First-principles data

formula; case; method; remark; result
amorphous 5:1:3 indium-gallium-zinc oxide; "Ga atom (bonded to 4 O; 3.24 Å from the defect) at an O vacancy holding one H (charge -1; as H on metal; the missing O was bonded to 1 Ga and 2 Zn; nearest metals Zn at 2.0 Å, Zn at 2.0 Å, Ga at 2.1 Å, In at 2.6 Å and Ga at 3.3 Å)"; HSE06 on r2SCAN geometries; "such values missed their lab check; a learned potential made the glass; metals trap two of the electrons, and in HSE06 such forms are almost never as stable as charge +1"; ⁷¹Ga quadrupole coupling constant (C_Q) -10.0 MHz
non-crystalline InGaZnO4 formed by cooling at 3 kelvin per picosecond; "Ga atom (bonded to 4 O; 3.60 Å from the defect) at interstitial H (charge -1; as a hydroxyl; nearest metals Ga at 2.4 Å, In at 2.7 Å, Ga at 2.7 Å, In at 2.9 Å and Ga at 3.2 Å)"; r2SCAN; "such values missed their lab check; a learned potential made the glass; it may ionize in a larger cell; metals trap two of the electrons, and in HSE06 such forms are almost never as stable as charge +1"; "⁷¹Ga quadrupole coupling constant (C_Q) 17.3 MHz; EFG asymmetry parameter η 0.62"
amorphous In-Ga mixed oxide with a molar In-to-Ga ratio of 1:2; Ga atom (bonded to 5 O at 1.89 to 1.95 Å), defect-free, quenched sample 1; r2SCAN with semicore states; "such values missed their lab check; a learned potential made the glass"; ⁷¹Ga quadrupole coupling constant (C_Q) 18.4 MHz
amorphous 3:1:2 indium-gallium-zinc oxide; "Ga atom (bonded to 4 O; 2.37 Å from the defect) at interstitial H (charge -1; as H on metal; nearest metals Zn at 1.7 Å, In at 1.9 Å, Ga at 2.4 Å, Zn at 3.2 Å and In at 3.3 Å)"; HSE06 on r2SCAN geometries; "such values missed their lab check; a learned potential made the glass; usually not the lowest form at this charge"; ⁷¹Ga quadrupole coupling constant (C_Q) -17.9 MHz
amorphous Ga-Zn mixed oxide with a molar Ga-to-Zn ratio of 2:1; "Ga atom (with a share of the trapped electrons; neighbours O at 1.88, 1.90 and 1.99 Å; nearest metal Ga at 2.40 Å; 3.27 Å from the defect) at an O vacancy holding one H (charge -1; as H on metal; the missing O was bonded to 3 Ga; nearest metals Ga at 1.9 Å, Ga at 1.9 Å, Ga at 2.3 Å, Zn at 3.2 Å and Ga at 3.3 Å)"; r2SCAN; "such values missed their lab check; a learned potential made the glass; metals trap two of the electrons, and in HSE06 such forms are almost never as stable as charge +1"; "⁷¹Ga quadrupole coupling constant (C_Q) 30.4 MHz; EFG asymmetry parameter η 0.51"
amorphous In-Ga mixed oxide with a molar In-to-Ga ratio of 1:1; Ga atom (bonded to 4 O at 1.83 to 1.88 Å) (the higher in coupling of 2 such), defect-free, quenched sample 4; r2SCAN; "such values missed their lab check; a learned potential made the glass"; "⁷¹Ga quadrupole coupling constant (C_Q) 17.9 MHz; EFG asymmetry parameter η 0.15"
amorphous 1:3:2 indium-gallium-zinc oxide; Ga atom (bonded to 4 O at 1.81 to 1.89 Å), defect-free, quenched sample 5; HSE06 on r2SCAN geometries; "such values missed their lab check; a learned potential made the glass"; ⁷¹Ga quadrupole coupling constant (C_Q) 21.8 MHz
amorphous 2:1:1 indium-gallium-zinc oxide; "Ga atom (with a share of the trapped electrons; neighbours O at 1.83, 1.87 and 1.91 Å; nearest metal Ga at 2.64 Å; 1.58 Å from the defect) at an O vacancy (charge 0; the missing O was bonded to 1 In and 2 Ga; nearest metals Ga at 1.6 Å, Ga at 1.6 Å, In at 2.1 Å, Zn at 3.2 Å and In at 3.2 Å)"; LAK on r2SCAN geometries; "such values missed their lab check; a learned potential made the glass"; "⁷¹Ga quadrupole coupling constant (C_Q) -10.9 MHz; EFG asymmetry parameter η 0.44"
amorphous In-Ga mixed oxide with a molar In-to-Ga ratio of 1:5; "Ga atom (bonded to 4 O; 3.39 Å from the defect) at an O vacancy (charge +2; the missing O was bonded to 3 Ga; nearest metals Ga at 2.1 Å, Ga at 2.6 Å, Ga at 2.7 Å, Ga at 3.1 Å and Ga at 3.4 Å)"; HSE06 on r2SCAN geometries; "such values missed their lab check; a learned potential made the glass; includes a lasting rearrangement of the glass"; ⁷¹Ga quadrupole coupling constant (C_Q) 16.0 MHz
a-Ga2O3; "Ga atom (neighbours O at 1.82, 1.89, 1.95, 2.04 and 2.04 Å; nearest metal Ga at 3.11 Å; 2.0 Å from the defect) at an O vacancy (charge +2; the missing O was bonded to 3 Ga; nearest metals Ga at 1.7 Å, Ga at 2.0 Å, Ga at 2.0 Å, Ga at 3.0 Å and Ga at 3.5 Å)"; HSE06 on r2SCAN geometries; "such values missed their lab check; a learned potential made the glass; includes a lasting rearrangement of the glass; the sign means little, as η is near 1"; "⁷¹Ga quadrupole coupling constant (C_Q) -9.9 MHz; EFG asymmetry parameter η 0.97"
amorphous 2:2:1 indium-gallium-zinc oxide; "Ga atom (bonded to 5 O; 3.04 Å from the defect) at interstitial H (charge +1; as a hydroxyl; nearest metals Zn at 2.3 Å, Zn at 2.5 Å, In at 2.7 Å, Ga at 2.9 Å and Ga at 3.0 Å)"; HSE06 on r2SCAN geometries; "such values missed their lab check; a learned potential made the glass; includes a lasting rearrangement of the glass"; ⁷¹Ga quadrupole coupling constant (C_Q) -10.7 MHz
amorphous 2:3:1 indium-gallium-zinc oxide; Ga atom (bonded to 4 O at 1.80 to 1.90 Å) (the lower in coupling of 2 such), defect-free, quenched sample 1; HSE06 on r2SCAN geometries; "such values missed their lab check; a learned potential made the glass"; ⁷¹Ga quadrupole coupling constant (C_Q) -20.4 MHz
amorphous 1:4:1 indium-gallium-zinc oxide; Ga atom (bonded to 5 O at 1.83 to 2.15 Å), defect-free, quenched sample 2; r2SCAN with semicore states; "such values missed their lab check; a learned potential made the glass"; ⁷¹Ga quadrupole coupling constant (C_Q) 19.6 MHz
amorphous Ga-Zn oxide (Ga:Zn = 5:1); "Ga atom (bonded to 4 O; 3.25 Å from the defect) at an O vacancy holding one H (charge -1; as H on metal; the missing O was bonded to 2 Ga and 1 Zn; nearest metals Ga at 1.2 Å, Ga at 1.8 Å, Zn at 2.5 Å, Ga at 3.3 Å and Ga at 3.3 Å)"; HSE06 on r2SCAN geometries; "such values missed their lab check; a learned potential made the glass; metals trap two of the electrons, and in HSE06 such forms are almost never as stable as charge +1"; ⁷¹Ga quadrupole coupling constant (C_Q) 9.2 MHz
amorphous 5:1:6 indium-gallium-zinc oxide; Ga atom (bonded to 4 O at 1.82 to 1.92 Å), defect-free, quenched sample 2; r2SCAN; "such values missed their lab check; a learned potential made the glass"; "⁷¹Ga quadrupole coupling constant (C_Q) -16.0 MHz; EFG asymmetry parameter η 0.63"
amorphous In-Ga mixed oxide with a molar In-to-Ga ratio of 3:1; Ga atom (bonded to 4 O at 1.84 to 1.88 Å), defect-free, quenched sample 4; r2SCAN; "such values missed their lab check; a learned potential made the glass"; "⁷¹Ga quadrupole coupling constant (C_Q) 17.5 MHz; EFG asymmetry parameter η 0.28"
amorphous 4:2:3 indium-gallium-zinc oxide; "Ga atom (bonded to 5 O; 3.57 Å from the defect) at interstitial H (charge -1; as a hydroxyl; nearest metals Ga at 2.2 Å, Zn at 2.2 Å, Ga at 2.5 Å, Zn at 2.6 Å and In at 3.1 Å)"; r2SCAN; "such values missed their lab check; a learned potential made the glass; metals trap two of the electrons, and in HSE06 such forms are almost never as stable as charge +1; includes a lasting rearrangement of the glass"; "⁷¹Ga quadrupole coupling constant (C_Q) -11.3 MHz; EFG asymmetry parameter η 0.51"
amorphous In-Ga mixed oxide with a molar In-to-Ga ratio of 2:1; "Ga atom (bonded to 4 O; 2.69 Å from the defect) at interstitial H (charge -1; as H on metal; nearest metals In at 1.9 Å, In at 2.0 Å, In at 2.4 Å, Ga at 2.7 Å and Ga at 3.2 Å)"; LAK on r2SCAN geometries; "such values missed their lab check; a learned potential made the glass; usually not the lowest form at this charge"; ⁷¹Ga quadrupole coupling constant (C_Q) 21.5 MHz
amorphous 1:1:2 indium-gallium-zinc oxide; "Ga atom (bonded to 4 O; 2.59 Å from the defect) at interstitial H (charge -1; as a hydroxyl; nearest metals Zn at 2.6 Å, Zn at 2.6 Å, Ga at 2.6 Å, Ga at 2.6 Å and In at 2.9 Å)"; LAK on r2SCAN geometries; "such values missed their lab check; a learned potential made the glass; metals trap two of the electrons, and in HSE06 such forms are almost never as stable as charge +1; includes a lasting rearrangement of the glass"; ⁷¹Ga quadrupole coupling constant (C_Q) 18.3 MHz
amorphous 2:1:3 indium-gallium-zinc oxide; "Ga atom (bonded to 5 O; 2.48 Å from the defect) at interstitial H (charge +1; as a hydroxyl; nearest metals Zn at 2.3 Å, Zn at 2.4 Å, Ga at 2.5 Å, In at 2.9 Å and In at 2.9 Å)"; HSE06 on r2SCAN geometries; "such values missed their lab check; a learned potential made the glass; the sign means little, as η is near 1"; ⁷¹Ga quadrupole coupling constant (C_Q) 25.5 MHz
amorphous Ga-Zn mixed oxide with a molar Ga-to-Zn ratio of 1:1; Ga atom (bonded to 5 O at 1.91 to 2.01 Å), defect-free, quenched sample 2; r2SCAN with semicore states; "such values missed their lab check; a learned potential made the glass"; ⁷¹Ga quadrupole coupling constant (C_Q) -22.4 MHz
amorphous In-Ga-Zn oxide (In:Ga:Zn = 3:2:1); "Ga atom (bonded to 5 O; to 6 O without the defect; 2.34 Å from the defect) at an O vacancy holding one H (charge -1; as H on metal; the missing O was bonded to 2 In and 2 Ga; nearest metals In at 2.0 Å, In at 2.3 Å, Ga at 2.3 Å, Ga at 2.3 Å and In at 2.9 Å)"; HSE06 on r2SCAN geometries; "such values missed their lab check; a learned potential made the glass; it may ionize in a larger cell; metals trap two of the electrons, and in HSE06 such forms are almost never as stable as charge +1"; ⁷¹Ga quadrupole coupling constant (C_Q) -8.9 MHz